compound; symmetry; functional; remark; magnetic moment [μB/atom]
Sc3AlHf3O12; R3; PBE; -; 0.00
mercury gallium telluride; #12; r2SCAN+rVV10; -; 0.00
FeMn2Lu6; #189; r²SCAN; -; 0.58
Mn2NiCl6; #162; PBE; -; 0.22
gallium oxychloride; #58; rev-vdW-DF2; -; 0.00
AlAg2CuLi2; #139; r²SCAN; -; 0.00
thortveitite-type cobalt pyroarsenate; -; r2SCAN+U; -; 0.00
HfAu3NaSe4; #215; r2SCAN+rVV10; -; 0.00
Pr2Mg7Bi6; P3m1; r²SCAN; 4f moments left out; 0.00
PtTmSi; #62; PBE; 4f moments left out; 0.00
KCuVO4; I-4; r²SCAN; -; 0.00
FeZrSi; #62; PBE; -; 0.00
SrNa4SI4; #59; r²SCAN; -; 0.00
Pt2PdCs2Se4; #69; r2SCAN+rVV10; -; 0.00
LiGeCl3; #198; r2SCAN+rVV10; -; 0.00
ZnSiTe3; C222; vdW-DF3-opt2; -; 0.00